DFT results

Ni2 Se3 Sn1 (#166) by r²SCAN+rVV10 -> ε2^inter(3 eV) 11, ε2^inter(5 eV) 6.0
Ir3 Pt2 Rh2 (#65) by DFT (r2SCAN) -> ratio of absorption cross-section to particle volume for a small sphere suspended in water at wavelengths of 400 to 700 nm 7.0 μm²/μm³, ratio of absorption cross-section to particle volume for a small sphere suspended in water at wavelengths of 700 to 1350 nm 1.6 μm²/μm³
Au3 Eu7 (#186) by DFT (r2SCAN) -> unsigned on-site spin magnetic moment (Eu, w/ SOC) 6.88 μ_B, total spin magnetic moment with spin-orbit coupling 51.94 μB per formula unit
K2 Pu1 S6 Sc2 (#12) by r²SCAN+rVV10 -> formation energy from the elements -2.0 eV per atom
CdBe4Te5 (I-4m2) by r²SCAN+rVV10 -> electron density-of-states effective mass 0.71 mₑ, effective conduction band density of states (300 K) 1.5e+19 per cm³, energy difference between the first and second conduction bands 0.27 eV, hole eff. mass 0.58 mₑ, hole DOS mass mdh 1.3 mₑ, effective DOS Nv (T = 300 K) 3.8e+19 per cm³
Cr2GeVTe6 (R3) by r²SCAN+rVV10 -> Cr 3d partial density of states at the Fermi level per eV per Cr atom 0.31, Ge 4s partial density of states at the Fermi level per eV per Ge atom 0.16, Ge 4p partial density of states at the Fermi level per eV per Ge atom 0.051, V 3d partial density of states at the Fermi level per eV per V atom 1.25, Te 5s partial density of states at the Fermi level per eV per Te atom 0.015, Te 5p partial density of states at the Fermi level per eV per Te atom 0.23
Ca2 Nb1 O6 Y1 (#14) by DFT (r2SCAN) -> C11 245 GPa, C12 115 GPa, C13 85.5 GPa, C22 285 GPa, C23 84.1 GPa, C33 264 GPa
In5 Sn1 (#12) by DFT (r2SCAN) -> atomic volume 27 A^3/atom
KBaBiO4 (I4mm) by DFT (r2SCAN) -> electronic band gap at the r2SCAN level without SOC 1.47 eV
Ca3 N3 V1 (#63) by DFT (r2SCAN) -> Vzz(V) 13.4 ×10²¹ V/m², electric field gradient asymmetry η at the vanadium nucleus 0.61, V NQCC (absolute value) 16.9 MHz, highest V NQR frequency 3.47 MHz
Ba5 Cl2 O9 Ru2 (#194) by DFT (r2SCAN) -> computed band gap 1.5 eV
C6H8BaN6O8 (#2) by r²SCAN+rVV10 shifted to the HSE06 gap -> refractive index at 589 nm in a direction 37° from the a axis 1.49, RI at 589 nm (25° from the c axis) 1.81, refractive index at 589 nm for light polarized at 49° to b 1.88
C10H7ClN4O7 (#2) by r²SCAN+rVV10 shifted to the HSE06 gap -> n(0) 1.80, optical permittivity ε_opt 3.26, refractive index at 589 nm 1.87, birefringence Δn at long wavelengths 0.345, optical anisotropy Δn (589 nm) 0.408, Abbe value 16
C7H7Ag2BrO8S (#2) by r²SCAN+rVV10 -> Br NQCC (absolute value) 569 MHz, highest Br NQR frequency 285 MHz
Co2 O8 Pb1 V2 (#110) by r²SCAN+U -> formation energy from the elements -2.0 eV per atom
F8 Na2 Ni1 Rh1 (#65) by r²SCAN+U -> minimum nickel–fluorine bond distance d_min 1.89 Å, minimum rhodium–fluorine bond distance d_min 1.89 Å, minimum sodium–fluorine bond distance d_min 2.17 Å